{"formula": "Al4GaP3Se3", "sg": "Pmm2", "xc": "rSCAN", "enthalpy of mixing ΔH_mix from the Pmm2 end members Ga5P3Se3 and Al5P3Se3 [meV/atom]": -8.077}